Simulation summary

| Formula | Case | Functional | Remark | Δr_max(O) from the ideal site [Å] |
|---|---|---|---|---|
| anatase polymorph of TiO2 with 1 La and 1 V incorporated substitutionally at Ti sites for every 16 formula units | lowest arrangement found, stress-free, space group P1 | r²SCAN+rVV10 | not checked against measurements | 0.89 |
| perovskite cell of 8 SrZrO3 units with 4 of its zirconium atoms replaced by tin | one quasi-random cell, stress-free, space group P-1 | r²SCAN+rVV10 | not checked against measurements | 0.46 |